First-principles data

| Crystal | Symmetry | Case | Method | Result |
|---|---|---|---|---|
| CsYRu4Ge2As2 | No. 123 | - | DFT-r2SCAN | modulus of rigidity 40 GPa; modulus of elasticity in tension 99 GPa |
| CsB3H | I4/mmm | - | DFT-PBEsol | total magnetic moment per atom 0.00 μB/atom |
| tetragonal thallium pertechnetate | - | - | r²SCAN+rVV10 | ΔE_f -1.47 eV per atom |
| ScTe2 | No. 164 | - | vdW-DF-cx | volume per atom 28.6 A^3/atom |
| (0001) delta-Pd2Al3 surface | - | - | DFT-r2SCAN | surface energy γ 1.61 J m-2 |
| Th7Zr3O20 | No. 2 | - | DFT-r2SCAN | calculated density 8.77 g/cc; decomposition energy (negative if stable) 47 meV atom⁻¹; cohesive energy per atom 7.86 eV per atom |
| RbNaLu2O4 | No. 187 | - | DFT-r2SCAN | modulus of rigidity 50 GPa; modulus of elasticity in tension 128 GPa |
| (10-13) Cs2Au surface | No. 194 | - | r²SCAN+rVV10 | work function Φ 1.98 eV |
| In4S3Cl3 | No. 162 | - | r²SCAN+rVV10 | total magnetic moment per atom 0.00 μB/atom |
| Y2Cu2In | P4/mbm | - | DFT-r2SCAN | bulk modulus B_0 78 GPa |
| InGaO3 | Pna21 | - | HSE06 with spin-orbit coupling where it matters, at 300 K | HSE06 electron DOS mass 0.24 m_e |
| Sr3AgAsTe2 | No. 194 | - | r²SCAN+rVV10 | ΔE_f -1.55 eV per atom |
| Zn2ScSbO6 | R3 | (10-17) surface | DFT-r2SCAN | surface energy γ 1.50 J m-2 |
| CaCu2O2 | No. 141 | - | DFT-r2SCAN | ΔE_f -1.55 eV per atom |
| LiGeIrO4 | P4122 | (100) surface | DFT-r2SCAN | r²SCAN adsorption energy E_ads of molecularly adsorbed CH4 -0.15 eV |
| NaLiSr4Co16Al12Si4 | P4/mmm | - | r²SCAN, with faces that a learned potential relaxed and DFT didn't | E_f (5 nm NP, from slabs relaxed by MLIP, not DFT) -0.299 eV per atom |